At the PBEsol0 level, wurtzite LiBr shows a computed smallest direct gap of 6.567 eV. Experiment gives LiBr (Fm-3m) a band gap of 7.9 eV.
According to HSEsol, Sn4H6Cl10Si4 (P-1) has a computed smallest direct gap of 4.168 eV.
According to optB88-vdW, Ca2SiS4 (P21/m, No. 11) has a computed smallest direct gap of 2.626 eV.
According to GW (G₀W₀@HSE06), CuAu-ordered CuGaS2 (P-4m2, No. 115) has a computed smallest direct gap of 1.746 eV. Measurements on CuGaS2 (chalcopyrite, I-42d) find a band gap of 2.38 eV (298 K).
According to DFT (r2SCAN), MgK2SiTeSe3 (Cm) has a computed smallest direct gap of 2.743 eV.
At the DD-r²SCANH+SOC level, C4H6N2Te2Si (Pmmn, No. 59) (at a pressure of 1 GPa) shows a computed smallest direct gap of 4.505 eV.
According to hybrid DFT (HSE06), In3Al2BP6 (P3m1, No. 156) has a computed smallest direct gap of 0.595 eV and a hole mass (harmonic mean over directions) of 0.291 m_e.
According to hybrid DFT (HSE06), Cu2CdSiS2Se2 (C2, No. 5) has a computed smallest direct gap of 1.886 eV, a hole mass (harmonic mean over directions) of 0.470 m_e, a shear modulus (Hill average) of 28.18 GPa, a Young's modulus (Hill average) of 74.26 GPa, a Poisson's ratio (Hill average) of 0.317 and a longitudinal speed of sound in a polycrystal of 4.667 km/s.
According to hybrid DFT (HSE06), Ga2Al2BAs5 (R3m) has a computed smallest direct gap of 0.935 eV.
According to hybrid DFT (HSE06), Ir2SbAsS2 (P21, No. 4) ([100]–[010] shear strain: +2.25%) has a computed smallest direct gap of 2.371 eV, a hole mass (harmonic mean over directions) of 0.436 m_e, an energy relative to the unstrained cell of 2.583 meV/atom and a shear stress of 2.131 GPa.
According to DFT (LDA), Li2PdS2 (Cmc21) has a computed smallest direct gap of 1.243 eV.
According to hybrid DFT (HSE06), Ge2Bi2S2Te3 (R3m, No. 160) ((0001)-plane biaxial strain: -1.6%) has a computed smallest direct gap of 1.097 eV.